{"formula": "Ni4AuAl3", "sg": "P4/mmm", "case": "Ni_Al^0 (site 3 of 3), relative to the pure elements, supercell of 32 atoms", "xc": "r²SCAN", "defect formation energy [eV]": 1.40}
{"formula": "Y2Pt8P", "sg": "Cm", "case": "V_Pt^0 (site 2 of 5), relative to the pure elements, supercell of 33 atoms", "xc": "r²SCAN", "defect formation energy [eV]": 1.91}
{"formula": "La3Pt7Ag2", "sg": "C2/m", "case": "V_La^0 (20-fold site), relative to the pure elements, supercell of 36 atoms", "xc": "HSE06", "remark": "doubtful: it includes the strain energy of another functional's geometry", "defect formation energy [eV]": 2.64}
{"formula": "SrNb7O9", "sg": "P4/mmm", "case": "V_Nb^0 (site 1 of 3), relative to the pure elements, supercell of 34 atoms", "xc": "optB88-vdW", "remark": "doubtful: it includes the strain energy of another functional's geometry", "defect formation energy [eV]": 1.40}
{"formula": "ScHf3Ir12", "sg": "P4/mmm", "case": "V_Ir^0 (site 4 of 5), relative to the pure elements, supercell of 32 atoms", "xc": "r²SCAN", "remark": "doubtful", "defect formation energy [eV]": 2.37}
{"formula": "AgCrTiS4", "sg": "P2/m", "case": "V_Ti^0, relative to the pure elements, supercell of 28 atoms", "xc": "r²SCAN", "defect formation energy [eV]": 6.39}
{"formula": "CdZn6Te7", "sg": "R3m", "case": "V_Zn^0 (site 1 of 6), relative to the pure elements, supercell of 42 atoms", "xc": "PET-OMAD-S (machine-learned potential)", "defect formation energy [eV]": 2.00}
{"formula": "Ti2Mn2Rh2GaAl", "sg": "P-4m2", "case": "Al_Ga^0, relative to the pure elements, supercell of 32 atoms", "xc": "PET-OMat-S (machine-learned potential)", "defect formation energy [eV]": -0.42}
{"formula": "CaTlTeI", "sg": "R3m", "case": "V_Te^0, relative to the pure elements, supercell of 28 atoms", "xc": "LDA", "remark": "doubtful: it includes the strain energy of another functional's geometry", "defect formation energy [eV]": 3.11}
{"formula": "BaRu2AsP", "sg": "I4mm", "case": "P_i^0, relative to the pure elements, supercell of 25 atoms", "xc": "PBEsol", "defect formation energy [eV]": 0.73}
{"formula": "CdZnO2", "sg": "Cm", "case": "V_O^0 (site 7 of 8), relative to the pure elements, supercell of 32 atoms", "xc": "PBEsol", "defect formation energy [eV]": 2.25}
{"formula": "Hf2Mo2C3", "sg": "P-1", "case": "V_C^0 (next to 4 Hf and 2 Mo), relative to the pure elements, supercell of 35 atoms", "xc": "PET-MAD-S 1.6 (machine-learned potential)", "defect formation energy [eV]": 1.64}
{"formula": "TiFePd4", "sg": "Cmmm", "case": "neutral Pd-on-Fe antisite, 36-atom cell, from the pure elements", "xc": "HSE06", "remark": "doubtful: it includes the strain energy of another functional's geometry", "defect formation energy [eV]": -0.37}
{"formula": "Ti6ZnTe2", "sg": "P-62m", "case": "V_Ti^0 (11-fold site), relative to the pure elements, supercell of 27 atoms", "xc": "TPSS", "remark": "doubtful: it includes the strain energy of another functional's geometry", "defect formation energy [eV]": 1.54}
{"formula": "YBr3", "case": "neutral Y vacancy in a sheet, 32-atom cell, Br-rich", "xc": "r2SCAN+rVV10", "remark": "doubtful: it includes the strain energy of another functional's geometry", "defect formation energy [eV]": 1.97}
{"formula": "MgYSn2", "sg": "P4/mmm", "case": "Mg_Sn^0, relative to the pure elements, supercell of 32 atoms", "xc": "MACE-MPA-0 (machine-learned potential)", "defect formation energy [eV]": 0.27}